| crystal | symmetry | case | method | remark | result |
|---|---|---|---|---|---|
| In6SSe5 | Cm | nanosheet, 1 layer | PBE0@PBE | doubtful | CBM depth below vacuum 3.85 eV |
| ZnWO4 (zinc tungstate) | P2/c | (001) slab, 10.0 Å film | HSE06@PBE | - | computed lowest direct bandgap 5.375 eV |
| CrGeNb | P-62m | (10-10) slab, 17.4 Å film | PBEsol | doubtful | N(E) within ~0.2 eV of EF 0.737 states/eV per atom |
| Mg2O3Zn | P-3m1 | - | PBE | - | lattice constant a 3.028 Å; c 7.394 Å |